Computed values

1. LaIrIn$_{5}$ in P4/mmm, Ag substituting for Ir, site fraction 1/4: DFT-PBEsol density of states N(E) averaged over approximately E$_{F}$ ± 0.4 eV 0.407 states/eV per atom
2. Fe (elemental iron) in I4/mmm, +3% biaxial strain in the (001) plane: AM05 density of states N(E) averaged over approximately E$_{F}$ ± 0.4 eV 0.969 states/eV per atom, spin polarisation near the Fermi level 14.47 %, maximum atom-resolved spin moment 2.362 Bohr magnetons; vs lab value: unstrained Fe (γ (fcc)): ordered moment 0.7 μB (for Fe, precipitates in fcc copper, 1.5-4.6 K, neutron diffraction)
3. TaWSe$_{3}$Te in P3m1, neutral H interstitial, 24-atom simulation cell: rVV10 density of states N(E) averaged over approximately E$_{F}$ ± 0.4 eV 0.321 states/eV per atom
4. CuZnSTe in R3m, Sb substituting for Zn, 25% Sb: SCAN density of states N(E) averaged over approximately E$_{F}$ ± 0.4 eV 0.397 states/eV per atom
5. niobium indium carbide MAX phase, neutral In vacancy, 32-atom simulation cell: DFT-r2SCAN density of states N(E) averaged over approximately E$_{F}$ ± 0.4 eV 0.445 states/eV per atom
6. Ti$_{4}$C$_{3}$N in R$\bar{3}$m: DFT-PBEsol density of states N(E) averaged over approximately E$_{F}$ ± 0.4 eV 0.219 states/eV per atom
7. W$_{2}$Ge$_{3}$ in I4/mmm: PW91 density of states N(E) averaged over approximately E$_{F}$ ± 0.4 eV 0.531 states/eV per atom
8. ZrTi3Si4 in Pm, Ag substituting for Ti (site 2 of 3), 1 in 12: DFT-r2SCAN density of states N(E) averaged over approximately E$_{F}$ ± 0.4 eV 0.418 states/eV per atom
9. WNbSe$_{2}$Te$_{2}$ in P3m1, neutral W on the Nb site, 24-atom simulation cell: PBE+D3(BJ) (remark: doubtful) density of states N(E) averaged over approximately E$_{F}$ ± 0.4 eV 0.352 states/eV per atom
10. TiMoS$_{2}$Se$_{2}$ in P3m1: DFT (LDA) (remark: doubtful) density of states N(E) averaged over approximately E$_{F}$ ± 0.4 eV 0.266 states/eV per atom
11. tetragonal Ca2SnPCl3 in P4/mmm, neutral Cu_{i} center, supercell of 28 atoms: DFT-PBE density of states N(E) averaged over approximately E$_{F}$ ± 0.4 eV 0.166 states/eV per atom
12. PdS$_{2}$ (palladium disulfide) in Pbca, neutral Pd vacancy, 24-atom simulation cell: DFT (LDA) (remark: doubtful: the average over energy may be far from the value at the Fermi level itself, and can even change the other way) density of states N(E) averaged over approximately E$_{F}$ ± 0.4 eV 0.267 states/eV per atom
13. Hf$_{2}$Ti$_{2}$VN$_{5}$ in I4mm, C substituting for N (next to 4 Hf and 2 Ti), 20% C substitution: DFT-PBE density of states N(E) averaged over approximately E$_{F}$ ± 0.4 eV 0.482 states/eV per atom, spin polarisation near the Fermi level 22.79 %
14. ordered Sn$_{0.25}$Ge$_{0.75}$ in Fmm2, neutral Sn on the Ge site (next to 2 Ge and 2 Sn), 32-atom simulation cell: DFT-r2SCAN density of states N(E) averaged over approximately E$_{F}$ ± 0.4 eV 0.067 states/eV per atom
15. GeSb$_{2}$SeTe$_{3}$ in R3m: DFT-r2SCAN density of states N(E) averaged over approximately E$_{F}$ ± 0.4 eV 0.324 states/eV per atom
16. LaPd2Ga3 in P6/mmm, neutral Ga-on-Pd antisite, 36-atom cell: DFT-PBEsol density of states N(E) averaged over approximately E$_{F}$ ± 0.4 eV 0.380 states/eV per atom